Relaxed structures from a DFT study of interstitial H in amorphous In-Si-Zn oxide (In:Si:Zn = 3:1:2)

They can include metastable forms and reference structures, such as a clean host or a free molecule. Learned potentials proposed many of the starting structures, and made any amorphous part.

A periodic cell (In30O85Si10Zn20), relaxed in r2SCAN:
145
Lattice="12.2316 0 0 0 12.2316 0 0 0 12.2316" pbc="T T T"
O 5.524 3.583 0.114
Zn 11.033 1.306 0.305
Zn 3.742 4.645 0.34
O 11.822 11.539 0.308
O 10.62 3.289 0.353
Si 11.647 4.499 0.42
Zn 8.723 6.763 0.351
O 7.986 4.95 0.481
O 3.723 9.072 0.536
Zn 7.877 0.428 0.599
O 10.909 9.014 0.641
O 1.196 7.238 0.692
O 2.971 2.837 0.789
O 4.852 6.331 0.779
O 0.8 1.511 0.922
O 10.912 5.843 0.978
In 4.917 1.827 1.098
Zn 1.265 11.059 1.218
O 6.039 12.225 1.242
O 0.73 4.153 1.321
O 9.397 1.183 1.502
Si 1.564 2.786 1.614
Zn 9.073 3.176 1.671
In 6.346 4.787 1.772
O 3.146 11.597 1.884
O 5.867 9.166 2.089
Si 1.044 7.786 2.213
O 1.499 9.356 2.234
O 8.956 7.41 2.322
O 7.262 3.09 2.546
O 4.17 4.589 2.553
O 8.634 10.605 2.561
In 3.736 9.63 2.711
In 4.28 6.623 2.821
In 10.184 9.16 2.8
O 11.839 7.603 2.984
Zn 7.201 8.021 3.032
O 11.348 10.894 2.996
O 2.114 6.898 3.062
In 6.677 10.94 3.102
O 4.651 1.856 3.249
O 1.851 2.656 3.196
O 10.142 3.981 3.25
In 10.318 6.057 3.206
In 9.768 0.039 3.28
O 6.406 6.209 3.379
In 3.435 0.268 3.828
O 11.034 1.59 3.937
Zn 0.564 10.65 4.131
O 4.834 10.939 4.131
O 7.724 0.445 4.187
O 4.138 8.126 4.215
In 6.527 2.209 4.267
In 3.447 3.69 4.277
Si 10.524 3.015 4.537
O 1.542 0.092 4.603
Zn 0.715 1.857 4.638
O 7.049 9.177 4.673
O 2.18 9.68 4.779
O 9.894 8.906 4.881
In 2.094 7.61 5.061
O 5.364 3.818 5.222
Zn 6.438 5.512 5.155
O 9.871 5.999 5.263
O 11.85 3.499 5.37
O 3.17 5.629 5.393
O 9.188 2.801 5.485
In 5.295 9.164 5.72
O 9.95 11.755 5.71
Zn 8.48 9.911 5.782
O 2.285 2.807 5.87
O 3.871 0.689 5.95
O 0.064 10.443 6.104
In 8.386 0.771 6.326
O 5.399 6.856 6.262
O 0.513 7.164 6.263
In 10.703 7.644 6.266
O 6.521 1.723 6.412
Zn 9.104 4.601 6.383
In 2.154 10.799 6.54
Si 3.966 6.156 6.706
Si 2.928 1.679 6.824
Si 10.949 10.99 6.753
O 7.217 11.113 6.845
Zn 5.459 12.174 6.797
O 7.245 4.957 6.912
O 4.179 10.35 7.037
Zn 0.093 4.047 7.204
O 1.698 0.654 7.345
O 3.054 7.378 7.317
In 5.663 3.448 7.367
O 10.06 9.793 7.407
O 10.461 4.408 7.836
O 4.349 5.135 7.904
O 3.789 2.287 8.038
O 11.427 12 7.967
In 6.683 6.717 8.136
O 5.843 8.654 8.104
O 12.065 2.311 8.197
O 8.647 7.268 8.19
In 1.065 7.374 8.324
O 1.863 9.602 8.349
Si 0.381 0.825 8.369
O 8.864 1.202 8.361
O 11.191 7.401 8.391
Zn 3.844 8.874 8.53
O 1.11 5.139 8.747
O 5.628 0.139 8.795
In 6.446 10.463 8.885
In 10.162 2.712 9.191
In 9.844 5.837 9.211
In 9.76 8.787 9.249
Zn 7.123 1.368 9.283
O 6.053 2.978 9.409
O 0.999 0.218 9.725
Zn 4.566 1.581 9.69
O 8.36 10.274 9.69
Zn 4.199 5.897 9.793
O 8.883 4.157 9.991
O 6.135 5.935 10.014
In 0.999 10.33 10.095
In 9.399 12.071 10.069
O 3.929 7.818 10.245
Si 1.401 4.509 10.253
O 1.55 2.932 10.369
O 0.932 8.133 10.403
O 11.086 10.15 10.453
O 10.771 1.265 10.559
O 9.881 7.192 10.833
In 7.014 4.233 10.902
O 2.735 5.239 10.915
O 7.786 0.868 10.988
O 5.815 10.166 11.021
O 0.023 4.999 11.15
O 4.074 0.929 11.433
In 1.932 1.152 11.377
Zn 2.522 7.971 11.626
O 2.196 11.132 11.613
Zn 7.719 9.896 11.665
In 11.71 7.337 11.765
In 5.429 8.077 11.917
O 7.462 8.069 11.976
Si 10.771 10.418 12.091
O 9.254 11.01 12.094
In 4.327 11.115 12.195

A periodic cell (HIn30O85Si10Zn20, charge -1), relaxed in r2SCAN:
146
Lattice="12.2316 0 0 0 12.2316 0 0 0 12.2316" pbc="T T T"
Zn 10.985 1.416 0.243
O 5.536 3.375 0.183
Zn 7.185 9.94 0.189
Zn 3.775 4.458 0.278
O 10.607 3.376 0.357
Si 11.65 4.568 0.416
Zn 8.643 6.78 0.367
O 11.433 11.64 0.37
Zn 8.017 0.636 0.546
O 7.938 4.963 0.464
O 4.723 6.246 0.512
O 3.822 8.927 0.48
O 10.812 9.088 0.703
O 2.937 2.673 0.766
O 1.14 7.361 0.752
O 0.712 1.499 1.042
O 10.954 5.895 1.044
In 4.836 1.565 1.123
O 0.792 4.176 1.194
O 6.391 0.207 1.418
Zn 0.727 11.025 1.449
O 9.491 1.295 1.571
Si 1.541 2.798 1.624
In 6.294 4.769 1.729
O 3.635 11.773 1.734
Zn 9.141 3.278 1.76
O 6.205 9.568 1.92
O 8.993 7.435 2.344
Si 1.073 7.891 2.28
O 1.632 9.438 2.345
O 4.149 4.595 2.453
In 4.142 6.668 2.497
In 4.034 9.767 2.459
O 7.408 3.31 2.676
O 8.846 10.697 2.683
Zn 7.202 8.092 2.906
In 10.258 9.185 2.885
O 11.871 7.718 3.04
O 11.599 10.895 3.012
O 6.198 6.408 3.087
O 2.074 6.899 3.096
O 1.849 2.871 3.19
In 6.877 11.188 3.157
In 9.979 0.108 3.267
O 4.712 1.903 3.349
O 10.292 4.021 3.312
In 10.333 6.113 3.311
In 3.554 0.261 3.861
O 4.191 8.224 3.896
O 11.119 1.629 4.039
O 4.972 10.986 4.128
O 1.592 0.198 4.205
O 7.879 0.58 4.212
In 3.557 3.737 4.235
In 6.642 2.341 4.281
Zn 0.784 10.659 4.273
Zn 0.823 1.926 4.6
Si 10.609 3.068 4.626
O 7.087 9.202 4.563
H 8.061 5.446 4.858
Zn 6.502 5.67 4.917
O 9.92 8.886 4.928
O 2.418 9.734 5.028
In 2.186 7.659 5.073
O 5.466 3.962 5.219
O 3.254 5.699 5.343
O 11.966 3.491 5.447
O 10.293 5.957 5.387
O 9.258 2.848 5.541
In 5.251 9.215 5.452
O 2.498 2.652 5.743
Zn 8.506 9.931 5.714
O 10.01 11.703 5.766
O 3.733 0.31 6.148
O 0.247 10.659 6.175
In 8.448 0.793 6.309
Zn 8.976 4.744 6.311
O 5.496 6.928 6.253
O 6.479 1.695 6.361
O 0.62 7.419 6.36
In 10.778 7.697 6.386
Si 4.061 6.19 6.662
Si 2.925 1.571 6.841
In 2.36 10.761 6.802
Si 11.051 10.995 6.807
O 7.263 11.082 6.765
Zn 5.565 12.139 6.781
O 4.471 10.085 7.178
Zn 12.216 4.089 7.269
O 3.118 7.372 7.301
O 1.6 0.696 7.351
In 5.709 3.441 7.367
O 7.322 4.791 7.399
O 10.343 9.68 7.438
O 10.375 4.418 7.848
O 4.383 5.123 7.838
O 3.793 2.231 8.011
O 11.384 11.999 8.076
O 12.001 2.322 8.232
In 6.723 6.597 8.226
O 8.665 7.289 8.17
O 8.811 1.242 8.325
Si 0.331 0.849 8.441
In 1.104 7.37 8.419
O 11.225 7.344 8.514
Zn 3.924 8.719 8.582
O 1.992 9.659 8.554
O 5.657 0.09 8.78
O 1.098 5.1 8.753
O 5.894 8.383 8.901
In 6.419 10.383 8.916
In 10.08 2.735 9.186
In 9.827 5.84 9.248
Zn 7.085 1.356 9.26
In 9.688 8.799 9.286
O 5.952 2.927 9.446
O 8.399 10.399 9.414
O 1.042 0.195 9.747
Zn 4.527 1.503 9.665
Zn 4.096 5.647 9.728
In 9.332 12.097 10.048
O 8.905 4.18 10.105
O 6.025 5.835 10.144
O 3.662 7.565 10.175
In 0.846 10.328 10.191
Si 1.299 4.454 10.268
O 1.302 2.875 10.442
O 10.763 1.255 10.508
O 0.862 8.171 10.469
O 10.937 10.175 10.527
In 7.01 4.076 10.945
O 2.696 5.038 10.905
O 9.808 7.219 10.882
O 7.899 1.184 10.972
O 5.692 10.195 11.019
O 12.199 5.087 11.131
O 3.938 0.786 11.331
In 5.49 7.759 11.311
In 1.826 1.141 11.475
Zn 2.499 7.86 11.687
In 11.627 7.411 11.828
O 1.849 11.094 11.882
O 7.368 8.072 12.003
In 4.002 10.947 11.951
Si 10.474 10.448 12.126
O 8.921 10.931 12.073

A periodic cell (HIn30O85Si10Zn20, charge -1), relaxed in HSE06:
146
Lattice="12.2316 0 0 0 12.2316 0 0 0 12.2316" pbc="T T T"
Zn 10.994 1.411 0.246
O 5.542 3.388 0.191
Zn 7.182 9.935 0.156
Zn 3.78 4.472 0.28
O 10.601 3.374 0.406
Si 11.649 4.561 0.435
O 7.856 5.038 0.42
Zn 8.627 6.815 0.36
O 3.832 8.965 0.447
O 11.451 11.628 0.355
O 4.641 6.284 0.523
Zn 8.039 0.612 0.552
O 10.832 9.085 0.708
O 2.954 2.682 0.769
O 1.144 7.365 0.761
O 0.733 1.506 1.012
In 4.843 1.573 1.113
O 10.967 5.892 1.059
O 0.796 4.17 1.199
O 6.408 0.254 1.449
Zn 0.726 11.002 1.436
O 9.516 1.252 1.595
Si 1.556 2.797 1.611
In 6.31 4.754 1.749
O 3.673 11.768 1.707
Zn 9.194 3.204 1.86
O 6.245 9.585 1.912
Si 1.074 7.897 2.287
O 1.625 9.442 2.34
O 9.005 7.442 2.353
In 4.095 9.77 2.407
O 4.179 4.589 2.472
In 4.141 6.649 2.525
O 7.429 3.312 2.695
O 8.851 10.696 2.75
Zn 7.205 8.094 2.933
In 10.264 9.186 2.895
O 11.874 7.718 3.048
O 11.593 10.889 3.016
O 6.201 6.401 3.08
O 2.073 6.911 3.107
In 6.884 11.208 3.15
O 1.857 2.864 3.176
In 9.995 0.094 3.304
O 4.715 1.895 3.343
In 10.334 6.118 3.322
O 10.309 4.027 3.355
In 3.568 0.252 3.835
O 4.203 8.249 3.842
O 11.12 1.63 4.061
O 4.977 10.988 4.098
O 1.615 0.183 4.162
O 7.871 0.591 4.228
In 3.562 3.72 4.23
In 6.631 2.333 4.28
Zn 0.803 10.648 4.258
Zn 0.834 1.912 4.578
O 7.061 9.196 4.585
Si 10.626 3.068 4.664
H 8.056 5.419 4.835
Zn 6.488 5.662 4.926
O 9.92 8.886 4.935
O 2.405 9.686 5.05
In 2.159 7.634 5.084
O 5.455 3.946 5.215
O 3.247 5.705 5.331
O 10.283 5.976 5.389
In 5.212 9.226 5.423
O 11.982 3.487 5.469
O 9.28 2.845 5.573
O 2.506 2.633 5.723
Zn 8.492 9.937 5.699
O 9.998 11.7 5.776
O 3.725 0.295 6.133
O 5.472 6.925 6.25
O 0.249 10.69 6.158
In 8.436 0.788 6.323
Zn 8.97 4.744 6.318
O 6.482 1.708 6.365
O 0.612 7.412 6.377
In 10.785 7.704 6.381
Si 4.046 6.184 6.658
Si 2.929 1.558 6.825
In 2.35 10.747 6.794
Si 11.055 10.998 6.803
O 7.27 11.1 6.775
Zn 5.559 12.144 6.795
O 4.442 10.087 7.138
Zn 12.205 4.085 7.295
O 3.098 7.349 7.31
O 1.603 0.702 7.351
In 5.711 3.451 7.363
O 7.292 4.828 7.385
O 10.379 9.675 7.443
O 4.357 5.105 7.819
O 10.365 4.419 7.877
O 3.806 2.219 7.984
O 11.385 12.007 8.063
In 6.706 6.628 8.22
O 8.646 7.287 8.223
O 8.813 1.242 8.329
O 11.994 2.318 8.251
Si 0.331 0.849 8.434
In 1.079 7.363 8.43
O 11.206 7.331 8.505
O 1.974 9.662 8.545
Zn 3.921 8.723 8.555
O 5.668 0.085 8.783
O 1.086 5.11 8.774
O 5.887 8.421 8.85
In 6.449 10.394 8.931
In 10.066 2.732 9.188
Zn 7.093 1.368 9.271
In 9.804 5.837 9.264
In 9.709 8.791 9.284
O 5.961 2.936 9.441
O 8.427 10.389 9.415
Zn 4.534 1.505 9.647
O 1.026 0.191 9.741
Zn 4.059 5.67 9.696
In 9.341 12.087 10.046
O 8.88 4.17 10.101
O 5.988 5.862 10.119
O 3.668 7.586 10.171
In 0.851 10.321 10.186
Si 1.295 4.453 10.28
O 1.324 2.876 10.437
O 10.736 1.264 10.517
O 0.856 8.162 10.469
O 10.953 10.162 10.528
In 6.977 4.136 10.93
O 2.689 5.043 10.903
O 9.832 7.219 10.888
O 7.887 1.09 10.969
O 5.691 10.226 11.005
O 12.191 5.062 11.148
O 3.93 0.802 11.319
In 5.46 7.749 11.329
In 1.828 1.14 11.453
Zn 2.507 7.85 11.695
In 11.636 7.404 11.844
In 4.001 10.968 11.918
O 1.863 11.097 11.851
O 7.341 8.078 11.956
Si 10.491 10.436 12.123
O 8.941 10.906 12.088

A periodic cell (HIn30O85Si10Zn20, charge +1), relaxed in r2SCAN:
146
Lattice="12.2316 0 0 0 12.2316 0 0 0 12.2316" pbc="T T T"
Zn 7.23 10.01 0.01
Zn 11.002 1.436 0.218
O 5.526 3.449 0.16
O 10.583 3.41 0.308
Zn 3.789 4.564 0.28
O 3.833 9.002 0.35
O 11.448 11.654 0.337
Si 11.643 4.584 0.442
Zn 8.574 6.834 0.403
Zn 8.133 0.72 0.487
O 7.947 4.986 0.455
O 4.841 6.279 0.56
O 2.885 2.781 0.695
O 10.785 9.109 0.71
O 1.163 7.445 0.792
O 0.717 1.48 0.99
In 4.689 1.677 1.031
O 10.98 5.919 1.096
O 0.737 4.166 1.281
O 6.429 0.599 1.363
Zn 0.752 11.076 1.384
H 6.173 11.841 1.353
O 9.555 1.313 1.603
Si 1.518 2.78 1.593
O 6.136 10.371 1.591
O 3.604 11.925 1.633
Zn 9.177 3.279 1.785
In 6.338 4.743 1.756
Si 1.153 7.956 2.319
In 4.134 9.916 2.253
O 9.039 7.415 2.387
O 1.664 9.528 2.405
O 4.156 4.62 2.467
In 4.247 6.666 2.541
O 8.891 10.676 2.697
O 7.49 3.372 2.777
In 10.308 9.188 2.9
O 11.633 10.907 2.974
O 2.183 6.996 3.138
O 11.965 7.741 3.133
O 1.874 2.704 3.153
In 10.03 0.1 3.282
O 4.691 1.953 3.273
O 10.371 3.999 3.29
In 10.422 6.078 3.268
O 6.394 6.202 3.359
In 6.997 10.978 3.427
Zn 7.529 7.762 3.525
O 4.638 8.372 3.463
In 3.59 0.3 3.799
O 11.216 1.619 4.075
O 4.973 11.006 4.112
O 7.904 0.542 4.202
In 6.605 2.253 4.219
In 3.486 3.712 4.206
Zn 0.871 10.512 4.159
O 1.701 0 4.4
Zn 0.869 1.782 4.598
Si 10.702 3.078 4.62
O 7.006 9.171 4.697
O 9.8 8.8 4.909
Zn 6.369 5.525 5.129
O 5.347 3.842 5.21
In 1.849 7.423 5.168
O 2.643 9.352 5.155
O 9.767 5.998 5.268
O 11.998 3.633 5.421
O 3.139 5.649 5.376
In 4.951 9.175 5.371
O 9.352 2.82 5.536
O 2.416 2.612 5.713
O 10.086 11.67 5.673
Zn 8.513 9.897 5.854
O 0.249 10.374 6.039
O 3.863 0.39 6.058
O 5.296 7.015 6.217
In 8.543 0.799 6.28
O 6.593 1.741 6.336
Zn 9.088 4.58 6.425
O 0.331 7.056 6.408
In 10.513 7.567 6.444
Si 3.934 6.194 6.687
In 2.342 10.701 6.727
Si 11.09 10.876 6.69
Zn 5.634 12.195 6.723
Si 2.962 1.545 6.78
O 7.321 11.145 6.76
O 7.202 4.979 6.873
O 4.436 10.122 7.209
O 1.682 0.586 7.277
In 5.656 3.415 7.307
Zn 0.07 4.094 7.265
O 2.938 7.298 7.365
O 10.235 9.659 7.368
O 4.408 5.143 7.824
O 10.448 4.443 7.889
O 11.506 11.862 7.945
O 3.77 2.263 7.963
O 12.03 2.241 8.102
O 8.669 7.231 8.125
In 6.688 6.629 8.153
Si 0.378 0.777 8.322
O 8.896 1.238 8.293
In 1.006 7.356 8.449
O 1.888 9.6 8.487
O 11.149 7.391 8.585
Zn 3.87 8.704 8.551
O 5.703 0.161 8.717
O 1.063 5.115 8.78
O 5.872 8.388 8.847
In 6.373 10.408 8.814
Zn 7.144 1.411 9.187
In 10.167 2.714 9.189
In 9.843 5.836 9.335
In 9.639 8.8 9.304
O 5.994 2.981 9.357
O 8.34 10.374 9.441
Zn 4.562 1.532 9.595
O 1.051 0.189 9.672
Zn 4.1 5.653 9.715
O 8.827 4.144 9.957
In 9.32 12.084 10.008
O 6.054 5.854 10.07
In 0.804 10.332 10.135
O 3.655 7.559 10.162
Si 1.278 4.488 10.293
O 10.782 1.223 10.492
O 1.167 2.915 10.453
O 0.828 8.18 10.493
O 10.906 10.179 10.512
O 7.915 1.206 10.916
In 7 4.107 10.939
O 2.704 5.032 10.895
O 9.766 7.224 10.939
O 5.667 10.249 10.879
O 3.892 0.859 11.247
O 12.213 5.158 11.188
In 5.475 7.804 11.267
In 1.774 1.166 11.385
Zn 2.473 7.927 11.653
In 3.976 11.004 11.781
O 1.835 11.109 11.814
In 11.618 7.435 11.869
O 7.305 8.127 12.06
Si 10.476 10.471 12.118
O 8.94 11.008 12.063

A periodic cell (HIn30O85Si10Zn20, charge +1), relaxed in HSE06:
146
Lattice="12.2316 0 0 0 12.2316 0 0 0 12.2316" pbc="T T T"
Zn 7.23 10.014 0.001
Zn 11.011 1.431 0.221
O 5.531 3.462 0.161
Zn 3.795 4.578 0.272
O 3.844 9.03 0.343
O 11.469 11.641 0.334
O 10.574 3.405 0.351
Si 11.633 4.581 0.438
O 7.877 5.047 0.427
Zn 8.57 6.859 0.399
Zn 8.146 0.694 0.483
O 4.788 6.307 0.565
O 2.908 2.804 0.704
O 10.803 9.105 0.713
O 1.162 7.442 0.794
O 0.738 1.508 0.96
In 4.692 1.688 1.016
O 10.982 5.916 1.09
O 6.423 0.612 1.327
O 0.744 4.181 1.251
Zn 0.751 11.035 1.386
H 6.178 11.866 1.358
O 9.567 1.274 1.613
Si 1.529 2.806 1.572
O 6.186 10.377 1.615
O 3.656 11.91 1.609
In 6.347 4.735 1.772
Zn 9.214 3.216 1.863
In 4.201 9.915 2.228
Si 1.147 7.947 2.321
O 9.058 7.414 2.398
O 1.646 9.513 2.403
O 4.2 4.629 2.491
In 4.247 6.665 2.548
O 8.902 10.668 2.745
O 7.492 3.363 2.784
In 10.316 9.182 2.911
O 11.624 10.889 2.99
O 1.862 2.763 3.135
O 2.179 6.99 3.138
O 11.961 7.722 3.131
In 10.042 0.082 3.299
O 4.692 1.94 3.267
O 10.378 4.003 3.325
In 10.432 6.075 3.271
O 6.402 6.21 3.358
In 7.012 10.975 3.449
Zn 7.547 7.761 3.539
O 4.601 8.374 3.469
In 3.607 0.282 3.78
O 11.193 1.616 4.094
O 4.982 11.001 4.098
O 7.888 0.544 4.211
In 6.594 2.248 4.218
In 3.494 3.702 4.196
Zn 0.89 10.525 4.162
O 1.697 0.034 4.268
Zn 0.869 1.795 4.55
Si 10.696 3.073 4.651
O 6.994 9.173 4.703
O 9.789 8.785 4.913
Zn 6.329 5.531 5.133
O 5.344 3.832 5.209
In 1.868 7.423 5.159
O 2.621 9.356 5.165
O 9.809 5.997 5.277
O 11.995 3.613 5.446
O 3.134 5.652 5.378
In 4.941 9.185 5.361
O 9.343 2.824 5.555
O 2.433 2.587 5.681
O 10.062 11.666 5.69
Zn 8.516 9.899 5.861
O 3.827 0.342 6.05
O 0.258 10.436 6.041
O 5.278 7.015 6.224
In 8.518 0.795 6.288
O 6.574 1.739 6.33
Zn 9.081 4.596 6.431
O 0.353 7.12 6.405
In 10.541 7.574 6.431
Si 3.923 6.188 6.693
Si 11.089 10.889 6.695
Zn 5.613 12.192 6.741
Si 2.952 1.523 6.757
In 2.339 10.676 6.754
O 7.317 11.147 6.77
O 7.185 4.995 6.878
O 4.419 10.113 7.189
O 1.662 0.588 7.268
In 5.653 3.417 7.303
Zn 0.048 4.073 7.295
O 2.934 7.283 7.386
O 10.266 9.65 7.365
O 4.389 5.125 7.815
O 3.778 2.237 7.927
O 10.425 4.432 7.916
O 11.483 11.877 7.95
O 12.015 2.237 8.132
In 6.685 6.647 8.152
O 8.659 7.225 8.16
Si 0.368 0.776 8.323
O 8.886 1.236 8.292
In 0.995 7.355 8.45
Zn 3.888 8.699 8.541
O 1.877 9.595 8.498
O 11.142 7.37 8.565
O 5.705 0.149 8.725
O 1.054 5.122 8.785
O 5.884 8.414 8.817
In 6.405 10.415 8.836
Zn 7.14 1.414 9.204
In 10.135 2.708 9.196
In 9.828 5.833 9.343
In 9.662 8.789 9.297
O 5.994 2.985 9.35
O 8.375 10.366 9.429
Zn 4.556 1.531 9.577
O 1.042 0.179 9.665
Zn 4.073 5.678 9.694
O 8.817 4.145 9.982
O 6.03 5.874 10.049
In 9.336 12.074 10.001
In 0.812 10.323 10.143
O 3.673 7.583 10.17
Si 1.275 4.489 10.292
O 1.211 2.916 10.438
O 10.766 1.23 10.497
O 0.825 8.168 10.492
O 10.925 10.166 10.514
O 7.922 1.136 10.906
In 6.973 4.158 10.928
O 2.689 5.056 10.892
O 9.788 7.23 10.932
O 5.666 10.27 10.88
O 3.877 0.871 11.237
O 12.189 5.129 11.174
In 5.462 7.801 11.284
In 1.77 1.16 11.366
Zn 2.48 7.925 11.663
In 3.978 11.022 11.773
O 1.848 11.108 11.794
In 11.624 7.432 11.875
O 7.289 8.135 12.04
Si 10.494 10.461 12.117
O 8.961 10.988 12.066

A periodic cell (HIn30O85Si10Zn20, charge +1), relaxed in r2SCAN:
146
Lattice="12.2316 0 0 0 12.2316 0 0 0 12.2316" pbc="T T T"
Zn 7.402 9.809 0.024
O 5.557 3.53 0.112
Zn 11.024 1.289 0.286
Zn 3.776 4.595 0.298
Zn 8.712 6.777 0.296
O 11.685 11.549 0.304
O 10.635 3.261 0.365
Si 11.676 4.463 0.44
O 8 4.957 0.451
Zn 7.839 0.662 0.591
O 4.921 6.277 0.644
O 2.976 2.784 0.75
O 1.214 7.197 0.676
O 3.84 8.945 0.688
O 10.966 8.986 0.661
O 0.822 1.427 0.928
O 10.963 5.81 1.002
In 4.885 1.784 1.051
Zn 1.132 11.145 1.224
O 6.099 0.064 1.268
O 0.75 4.077 1.342
O 9.418 1.162 1.553
Si 1.589 2.712 1.608
H 8.916 10.813 1.593
Zn 9.134 3.188 1.7
In 6.375 4.778 1.75
O 6.471 9.435 1.75
O 3.077 11.636 1.866
Si 1.043 7.765 2.182
O 1.392 9.365 2.17
O 9.035 7.445 2.261
O 4.179 4.629 2.485
O 7.362 3.156 2.59
In 4.3 6.689 2.618
O 8.801 10.651 2.563
In 10.355 9.11 2.839
In 3.478 9.691 2.766
Zn 7.273 8.071 2.934
O 2.162 6.941 3.025
O 11.885 7.545 3.022
O 11.413 10.93 2.989
In 6.69 11.054 3.083
O 4.718 1.888 3.228
O 1.937 2.565 3.181
In 10.302 6.037 3.191
O 10.22 3.971 3.266
O 6.431 6.282 3.294
In 9.894 0.121 3.378
In 3.461 0.348 3.809
O 11.167 1.632 3.988
O 4.266 8.183 3.997
O 4.798 10.938 4.016
O 7.783 0.433 4.154
In 3.508 3.726 4.225
Zn 0.594 10.658 4.151
In 6.593 2.239 4.26
O 7.073 9.292 4.54
Si 10.607 3.05 4.579
O 1.609 0.053 4.66
Zn 0.81 1.879 4.696
O 2.205 9.604 4.732
O 9.892 8.913 4.866
In 2.04 7.539 5.042
Zn 6.444 5.589 5.088
O 5.411 3.866 5.178
O 9.825 6.016 5.246
O 3.207 5.667 5.333
O 11.921 3.562 5.401
O 9.255 2.79 5.492
In 5.291 9.213 5.558
O 9.992 11.755 5.687
O 2.367 2.794 5.822
Zn 8.476 9.911 5.783
O 3.925 0.673 5.952
O 0.092 10.404 6.077
O 5.412 6.961 6.205
In 8.406 0.746 6.346
O 0.474 7.136 6.267
In 10.659 7.639 6.295
O 6.558 1.737 6.376
Zn 9.091 4.602 6.376
In 2.183 10.805 6.5
Si 3.997 6.216 6.642
Si 10.978 10.959 6.737
Si 2.982 1.678 6.814
O 7.228 11.103 6.812
Zn 5.497 12.147 6.809
O 7.231 5.003 6.878
O 4.205 10.31 6.949
Zn 0.096 4.075 7.245
In 5.69 3.466 7.328
O 3.033 7.393 7.253
O 1.739 0.677 7.351
O 10.085 9.761 7.38
O 10.451 4.405 7.828
O 4.394 5.186 7.828
O 11.474 11.972 7.935
O 3.831 2.308 8.023
In 6.668 6.731 8.133
O 12.056 2.294 8.184
O 8.639 7.265 8.172
In 1.05 7.382 8.322
O 5.814 8.637 8.265
O 1.871 9.616 8.319
Si 0.4 0.819 8.356
O 8.867 1.198 8.358
O 11.177 7.414 8.409
Zn 3.831 8.879 8.466
O 5.662 0.134 8.793
O 1.111 5.123 8.754
In 6.452 10.449 8.989
In 10.156 2.701 9.183
In 9.844 5.835 9.201
Zn 7.135 1.403 9.259
In 9.684 8.788 9.279
O 6.048 3.002 9.384
O 8.385 10.344 9.62
O 0.999 0.188 9.717
Zn 4.584 1.565 9.681
Zn 4.104 5.835 9.702
O 8.86 4.157 9.958
O 6.046 5.965 10.031
In 0.945 10.305 10.062
In 9.358 12.063 10.108
O 3.804 7.774 10.191
O 1.523 2.878 10.345
Si 1.395 4.459 10.25
O 0.936 8.141 10.403
O 11.022 10.138 10.466
O 10.752 1.243 10.551
O 9.913 7.16 10.831
In 7.005 4.244 10.889
O 2.747 5.152 10.897
O 7.807 0.976 10.989
O 5.735 10.105 11.046
O 0.043 4.958 11.168
O 4.061 0.841 11.403
In 1.939 1.112 11.354
In 5.474 7.856 11.54
O 2.128 11.027 11.639
In 11.732 7.294 11.746
Zn 2.534 8.037 11.681
O 7.497 7.987 11.678
Si 10.7 10.362 12.093
O 9.137 10.851 12.214
In 4.241 10.995 12.206
